Calculated properties

orthorhombic Ba$_2$AgSn$_3$ in Fmmm, No. 69 / r²SCAN / position of the reflectivity dip: 460 nm / reflectivity at the bottom of the spectral dip: 40 %
orthorhombic Ta$_2$Ni$_2$Ga in Cmmm, No. 65 / r²SCAN / resistivity × MFP, worst axis: 22.6 ×10⁻¹⁶ Ω m²
tetragonal Hf$_2$MoCo in P4/mmm, No. 123 / r²SCAN / volume-normalized absorption cross section of a small nanosphere in water (400–700 nm): 13 μm²/μm³ / volume-normalized absorption cross section of a small nanosphere in water (700–1350 nm): 5.3 μm²/μm³
Sc4BiS2 in Cmcm / r²SCAN / volume-normalized absorption cross section of a small nanosphere in water (400–700 nm): 22 μm²/μm³ / volume-normalized absorption cross section of a small nanosphere in water (700–1350 nm): 7.8 μm²/μm³
MnW2Se2S4 in Pc / r²SCAN+rVV10 / C$_{11}$: 44.7 GPa / C$_{12}$: 10.9 GPa / C$_{13}$: 12.9 GPa / C$_{22}$: 195 GPa / C$_{23}$: 48.2 GPa / C$_{33}$: 194 GPa
D019 NbCo$_3$ / r²SCAN / volume: 12.1 A^3/atom
rhombohedral K$_2$La$_2$IrO$_7$ in R$\bar{3}$c, No. 167 / r²SCAN shifted to the HSE06 gap / refractive index perpendicular to the c axis at 589 nm: 2.55 / refractive index n in the crystallographic c direction at λ = 589 nm: 2.34
cubic Tb$_3$Rh$_4$Ge$_{13}$ in Pm$\bar{3}$n, No. 223 / r²SCAN / average net Bader charge per Tb atom: 1.61 e / average net Bader charge per Rh atom: -0.84 e / average net Bader charge per Ge atom: -0.11 e
Tl2Cu2ThTe4 in C2/m / r²SCAN+rVV10 / volume: 29.9 A^3/atom
tetragonal MgNi$_5$P in P4/mmm, No. 123 / r²SCAN / optical reflectivity R at 450 nm: 56 % / optical reflectivity R at 550 nm: 60 % / optical reflectivity R at 633 nm: 65 % / optical reflectivity R at 650 nm: 65 %
orthorhombic ZrMo$_2$O$_8$ (zirconium molybdate) in Pmn2$_1$, No. 31 / r²SCAN / hydrostatic bulk modulus: 54.8 GPa; vs experiment: ZrMo2O8 (α, P-31c): bulk modulus 17 GPa
rhombohedral AgUF$_6$ in R$\bar{3}$, No. 148 / r²SCAN+U / site-projected magnetic moment of U: 0.89 μB
monoclinic Sr$_2$PuHfO$_6$ in C2/m, No. 12 / r²SCAN+U / site-projected magnetic moment of Pu: 3.55 μB
monoclinic SrHAsO$_4$ in P2/c, No. 13 / r²SCAN / m$_h$* at 4° from [10$\bar{1}$]: 1.9 m0 / m$_h$* at 7° from [101]: 13 m0 / b-axis hole effective mass: 14 m0
orthorhombic Y$_3$MoB$_7$ in Cmcm, No. 63 / r²SCAN / average net Bader charge per Y atom: 1.65 e / average net Bader charge per Mo atom: 0.77 e / average net Bader charge per B atom: -0.82 e
triclinic C$_{32}$H$_{30}$N$_2$O$_8$ in P1, No. 1 / r²SCAN+rVV10 / volume: 9.5 A^3/atom
tetragonal Cs$_2$SbI$_5$ in I4mm, No. 107 / r²SCAN+rVV10 / enthalpy of formation: -1.09 eV/atom
Sr4Ti3MoO12 in C2/m / r²SCAN+U shifted to the HSE06 gap / calculated absorption onset energy minus bandgap: 1.09 eV / direct absorption onset at α = 10 μm⁻¹: 2.07 eV / 589 nm absorption coefficient due to k-conserving transitions: 19 per μm / limiting efficiency of a 0.5-micrometre-thick solar cell based on the direct absorption spectrum: 8.9 %
orthorhombic Hf$_3$TaN in Pmn2$_1$, No. 31 / r²SCAN / magnitude of the N quadrupole coupling constant: 0.107 MHz / highest nuclear quadrupole resonance frequency of nitrogen: 0.096 MHz
tetragonal CaAg$_2$Al$_2$ in I4/mmm, No. 139 / r²SCAN / CIELAB lightness L*: 86 / a*: -5 / CIE b*: 11 / CIE 1976 a,b chroma: 12
tetragonal MnRu$_3$Si$_2$ in P4/mmm, No. 123 / r²SCAN / max. atomic-sphere spin moment m$_s$: 3.58 μB
Sc2Ni2Zn in Immm / r²SCAN / magnitude of the Ni quadrupole coupling constant: 22.6 MHz / highest nuclear quadrupole resonance frequency of nickel: 11.3 MHz / EFG tensor eigenvalue V$_{zz}$ for Zn: 8.34 ×10²¹ V/m² / EFG asymmetry (Zn): 0.60 / magnitude of the Zn quadrupole coupling constant: 24.6 MHz / highest nuclear quadrupole resonance frequency of zinc: 6.95 MHz
monoclinic Sm$_2$NiMnO$_6$ in P2$_1$/c, No. 14 / r²SCAN+U / Mn–O nearest-neighbor distance: 1.90 Å / Ni–O nearest-neighbor distance: 2.03 Å / Sm–O nearest-neighbor distance: 2.31 Å
trigonal Nb$_2$CSeS in P3m1, No. 156 / r²SCAN+rVV10 / enthalpy of formation: -0.99 eV/atom